DFT results

r²SCAN gives ScMgSn4 (I4/mcm) a DOS at the Fermi level (SOC included) of 0.53 per eV per atom.
r2SCAN+rVV10 predicts that C$_{14}$H$_{19}$NO$_4$ (P2$_1$) has a calculated E$_{gap}$ of 4.61 eV.
r²SCAN predicts that Ni$_3$Co (I4/mmm) has an electronic density of states at the Fermi level N(E$_F$) of 1.17 per eV per atom.
r²SCAN gives Al$_5$Ag$_4$La$_2$ (Immm) an average Bader charge of La of 1.45 e, an average Bader charge of Ag of -1.19 e and an average Bader charge of Al of 0.37 e.
r2SCAN+rVV10 gives lucabindiite (KAs$_4$O$_6$Cl) an average Bader charge of K of 0.91 e, an average Bader charge of As of 1.77 e, an average Bader charge of O of -1.20 e and an average Bader charge of Cl of -0.76 e.
r²SCAN predicts that Hf2BiP (P63/mmc) has a main component V$_{zz}$ of the EFG tensor at Hf of -3.83 ×10²¹ V/m², a hafnium electric field gradient (EFG) asymmetry parameter of 0.00, an absolute value of the nuclear quadrupole coupling constant of hafnium of 312 MHz, a max. NQR freq. (Hf) of 66.9 MHz, a main component V$_{zz}$ of the EFG tensor at Bi of -11.5 ×10²¹ V/m² and a bismuth electric field gradient (EFG) asymmetry parameter of 0.00.
r2SCAN+rVV10 gives WCs$_6$P$_4$ (P6$_3$mc) an electron effective mass m$_n$* (density of states) of 4.9 mₑ, a N$_C$ (300 K) of 2.7e+20 cm⁻³, a splitting between the lowest and second-lowest conduction bands of 0.17 eV, an effective mass (holes) of 1.6 mₑ, a hole density-of-states effective mass of 1.6 mₑ and an effective density of states in the valence band at 300 K of 5e+19 cm⁻³.
r²SCAN predicts that Al$_3$Au$_2$Ca$_2$ (C2/m) has an average Bader charge of Ca of 1.36 e, an average Bader charge of Au of -2.70 e and an average Bader charge of Al of 0.89 e.
r²SCAN predicts that CuPdY$_2$ (P2$_1$/m) has a reflectance (λ = 450 nm) of 41 %, a reflectance (λ = 550 nm) of 53 %, a reflectance (λ = 633 nm) of 56 % and a reflectance (λ = 650 nm) of 57 %.
r²SCAN gives ZnCu$_2$Pt$_5$Y$_2$ (P4/mbm) a width of the photon-energy range with hyperbolic dispersion of 0.00 eV and an average interband dielectric loss factor ε″ over the 800–2500 nm band of 49.
r²SCAN predicts that Co$_2$Mg$_3$Nd$_4$ (P2/m) has a d$_{NN}$(Co–Co) of 2.34 Å, a first-neighbor distance r(Nd–Co) of 2.82 Å, a first-neighbor distance r(Mg–Co) of 3.13 Å and a d$_{NN}$(Mg–Mg) of 3.16 Å.
r²SCAN predicts that Au$_2$Ca$_4$N (I4/mmm) has an intraband plasma frequency of 2.87 eV, a square root of the mean-square Fermi velocity of 4.96 ×10⁵ m/s, a product of resistivity and mean free path of 32.0 ×10⁻¹⁶ Ω m², a lowest Drude plasma frequency of 2.49 eV, an ω$_p$,max of 3.04 eV and a product of bulk resistivity and mean free path (ρ$_{0λ}$) along the optimal axis of 28.2 ×10⁻¹⁶ Ω m².
r²SCAN gives NiTbB$_4$ (I4/mmm) an electronic density of states at the Fermi level N(E$_F$) of 0.28 per eV per atom.
r²SCAN gives Ti2S3 (Cc) an average Bader charge of Ti of 1.71 e and an average Bader charge of S of -1.14 e.
r2SCAN+rVV10 shifted to the HSE06 gap gives C10H16MgO14 (P2/m) an E$_{onset}$ (direct absorption, α = 1/μm) of 4.36 eV, a calculated E$_{onset}$ − E$_g$ of 0.32 eV, an E$_{onset}$ (direct absorption, α = 10/μm) of 4.44 eV, a linear absorption coefficient (direct transitions, 589 nm) of 0.00 per μm and a theoretical maximum power conversion efficiency of a 0.5 μm thick solar cell from direct absorption of 0.0 %.
r2SCAN+rVV10 gives Rb2KPaSe4 (P2/m) an electron effective mass along b of 2.8 mₑ.
r2SCAN+rVV10 shifted to the HSE06 gap gives HfAg$_2$Rb$_2$Se$_4$ (C222) an E$_{onset}$ (direct absorption, α = 1/μm) of 3.04 eV, a calculated E$_{onset}$ − E$_g$ of 0.48 eV, an E$_{onset}$ (direct absorption, α = 10/μm) of 3.61 eV, a linear absorption coefficient (direct transitions, 589 nm) of 0.00 per μm and a theoretical maximum power conversion efficiency of a 0.5 μm thick solar cell from direct absorption of 3.3 %.
r²SCAN predicts that AlNi$_4$Zr$_5$ (P4/m) has a Zr 4d partial density of states at the Fermi level per eV per Zr atom of 0.73, a Ni 3d partial density of states at the Fermi level per eV per Ni atom of 0.27 and an Al 3p partial density of states at the Fermi level per eV per Al atom of 0.27.
r2SCAN+rVV10 predicts that La4IrPSe2 (P2/m) has a main component V$_{zz}$ of the EFG tensor at P of -1.64 ×10²¹ V/m² and a phosphorus electric field gradient (EFG) asymmetry parameter of 0.61.
r²SCAN predicts that SnCa$_4$S$_5$ (I4) has a calculated minimum direct energy gap of 2.04 eV and a calculated band gap with SOC of 1.68 eV.
r²SCAN gives V4CoIr5 (P4/mmm) a first-neighbor distance r(Co–Ir) of 2.62 Å and a first-neighbor distance r(V–Ir) of 2.63 Å.
r²SCAN predicts that ZnRhNi$_6$ (P4/mmm) has a reflectance (λ = 450 nm) of 65 %, a reflectance (λ = 550 nm) of 69 %, a reflectance (λ = 633 nm) of 70 % and a reflectance (λ = 650 nm) of 70 %.
r²SCAN gives Ga$_3$Cu$_2$La$_2$ (C2/m) a gallium 4s occupation number per atom of 1.1, an E$_F$-referenced center of mass of the occupied Ga 4s partial DOS of -6.45 eV, a gallium 4p occupation number per atom of 2.3 and an E$_F$-referenced center of mass of the occupied Ga 4p partial DOS of -2.64 eV.
r²SCAN gives Ba2AgOsO6 (I4/m) an atomic volume of 14.9 Å³/atom.